Calculated properties

According to DFT (r2SCAN), an O atom (bonded to 2 In and 2 Zn; 3.40 Å from the defect) at interstitial H (charge +1; as a hydroxyl; nearest metals Zn at 2.6 Å, In at 2.6 Å, In at 2.7 Å, In at 2.7 Å and In at 2.8 Å) in amorphous mixed oxide of indium, gallium and zinc in the atomic proportions 5:1:3 (remark: not checked against measurements; a learned potential made the glass; without the cell's charged background, about 0.2 eV higher per unit of positive charge; with the core hole its sign may differ) has an initial-state O 1s binding energy relative to the average for oxygen in the defect-free film of 0.67 eV and a defect-induced initial-state shift in the O 1s binding energy of the same atom of 0.05 eV.
According to HSE06 on r2SCAN geometries, a Ga atom (with a share of the trapped electrons; neighbours O at 1.88, 1.90 and 1.91 Å; nearest metal Ga at 2.56 Å; 1.63 Å from the defect) at an O vacancy with one H 2.8 Å away (charge -1; as H on metal; the missing O was bonded to 2 Ga and 2 Zn; the metals nearest to the vacant site are Ga at 1.5 Å, Ga at 1.6 Å, Zn at 2.5 Å, Zn at 2.8 Å and Ga at 3.6 Å) in reduced-density amorphous InGaZnO₄ (ρ = 5.24 g cm⁻³) (remark: such values missed their lab check; a learned potential made the glass; metals trap two of the electrons, and in HSE06 such forms are almost never as stable as charge +1) has a ⁷¹Ga quadrupolar coupling constant C_Q of 17.9 MHz and a η (EFG) of 0.30.
According to DFT (LDA), the Ruddlesden-Popper phase Sr₄Ti₃O₁₀ with 1 Pb substituted for Sr in a cell of 2 formula units (zero stress, P1, axes of the ideal RP cell with a ≤ b) (remark: the same calculation in r2SCAN+rVV10 missed its lab check; the cell is polar, so this may be a frozen ferroelectric's response) has a frequency of the soft mode polarized along a of 76 cm⁻¹, a frequency of the soft mode polarized along b of 92 cm⁻¹, an ω_soft (E ∥ c) of 172 cm⁻¹, a relative contribution of the soft mode to the lattice dielectric constant along a of 0.16, a soft-mode fraction of the ionic dielectric constant along b of 0.12 and a c-axis soft-mode contribution normalized to the c-axis ionic dielectric constant of 0.18.
At the rev-vdW-DF2//r2SCAN+rVV10 level, the reaction O(g) → O(surface) on O-adsorbed GaAs(110) (θ = 8.9 O/nm², initially adsorbate-free surface) (periodic surface cell, 1.35 nm² in area) (remark: r2SCAN+rVV10 missed its lab check on metals; a rebuilt layer, which a real surface needn't reach) shows an average reaction energy from zero to this coverage of -5.56 eV.
According to DFT (r2SCAN), an O atom (bonded to 1 In, 1 Ga and 1 Zn; 3.24 Å from the defect) at an O vacancy holding one H (charge +1; as H on metal; the missing O was bonded to 1 In, 2 Ga and 1 Zn; nearest metals Ga at 1.8 Å, In at 2.0 Å, Ga at 2.6 Å, Zn at 3.1 Å and Ga at 3.2 Å) in amorphous mixed oxide of indium, gallium and zinc in the atomic proportions 3:2:1 (remark: not checked against measurements; a learned potential made the glass; without the cell's charged background, about 0.2 eV higher per unit of positive charge; with the core hole its sign may differ) has an initial-state O 1s binding energy relative to the average for oxygen in the defect-free film of -0.20 eV and a defect-induced initial-state shift in the O 1s binding energy of the same atom of 0.17 eV.
At the r2SCAN+rVV10 level, an α-In₂Se₃-type monolayer of GaInTe₃ (Te-Ga-Te-In-Te from the bottom) (polar starting point (bottom metal in tetrahedra, top metal in octahedra), relaxed) (remark: not checked against measurements) shows a vertical centre-to-centre distance between the highest and lowest atoms of 7.06 angstrom, an out-of-plane offset of the central anion from the metals' mean height, positive upward of 0.356 angstrom, a P_2D (out of plane, positive upward) of -8.94 pC/m and an electrostatic potential difference (top vacuum minus bottom vacuum) of -1.010 V.
At the HSE06 + transition-state theory with r2SCAN prefactors level, interstitial H in amorphous In-Hf-Zn oxide (In:Hf:Zn = 3:1:2) (145-atom sample no. 1) (remark: a learned potential made the glass; the activation energy is too high, to judge by measurements on In-Ga-Zn oxides) shows a log10 of the defect diffusion coefficient in cm²/s for charge state +1 at 100 °C of -17.0, a log10 of the defect diffusion coefficient in cm²/s for charge state +1 at 200 °C of -13.8, a log10 of the defect diffusion coefficient in cm²/s for charge state +1 at 300 °C of -11.7 and a log10 of the defect diffusion coefficient in cm²/s for charge state +1 at 400 °C of -10.3.
At the B2GP-PLYP-D3(BJ)//ωB97X-D3(BJ) level, the gas-phase dissociative electron attachment e⁻ + Mn(OH)(hfac) → Mn(hfac)⁻ + OH (hfac: hexafluoroacetylacetonato) (remark: not checked against measurements) shows a thermodynamic energy threshold E_thr at 0 K of 2.53 eV.
According to hybrid DFT (HSE06), Al on Si's site next to Si on N's site in beta-Si3N4 (P63/m) (charge +1, spin 1/2, on the N site with 3 Si at a mean 1.73 Å, about C1 symmetry, nucleus: Si with 3 N at 1.71 to 1.73 Å and 1 Si at 2.21 Å, 2.21 Å from the atom with the most spin) (remark: this charge is never the stable one) has a site spin magnetisation (Voronoi-cell integration) of 0.031 electrons, a local s-channel spin population (PAW-sphere projection) of 0.003 electrons, a p-projected spin magnetization within the atom's PAW sphere of 0.009 electrons and a d-projected spin magnetization within the atom's PAW sphere of 0.004 electrons.
According to ωB97M-V without VV10//ωB97X-D3(BJ), gaseous PCl2(NiPr2) (name: dichloro(diisopropylamino)phosphine) has a magnitude of the dipole moment of 3.58 D.
At the r2SCAN+rVV10 level, the reaction Ge-Se + NH3 → Ge-NH2 + H-Se of one molecule with one Ge-Se bond in amorphous GeSe2 (at one 2.38 Å bond picked as typical, with the attacked Ge bonded to 4 Se, and the leaving Se to 2 Ge at an angle of 80° to the bond) (remark: this method missed its lab check on reaction energies; a learned potential made the glass) shows an energy of the product minus that of the free molecule plus the empty glass of 0.80 eV.
At the r2SCAN on HSE06 geometries level, the chlorine-calcium pair (Cl_O–Ca_Al) in corundum (aluminum oxide) (charge +2, spin 1, about C1 symmetry, nucleus: Al with 6 O at 1.78 to 2.24 Å, 2.24 Å from the atom with the most spin) shows a ²⁷Al nuclear quadrupole coupling constant (NQCC) of -7.59 MHz and a site spin magnetisation (Voronoi-cell integration) of -0.005 electrons.